DFT (LDA) run on AbbA CaB-stacked ZrSSe/GaSe heterobilayer with ZrSSe on top, ordered S-Zr-Se from the bottom, registry given bottom first, anions in caps, strained to a shared lattice constant a (remark: not checked against measurements) finished: total-energy difference E_tot − E_tot(AbbA BcA) = 23.23 meV per unit cell, interlayer spacing d (between the facing atomic planes) = 3.036 Å, potential step (top vacuum minus bottom vacuum) = -67.5 mV, rigid-layer shear mode frequency = 10.1 1/cm, out-of-plane rigid-layer mode frequency = 28.5 1/cm